* CaBSi (P-6m2), (11-20) surface, 8.8 Å film: r2SCAN+rVV10 (remark: doubtful) work function 3.47 eV